Mg3ZnO4 (P3m1), (11-20) surface, 8.2 Å film / PBE / calculated minimum direct band gap: 2.254 eV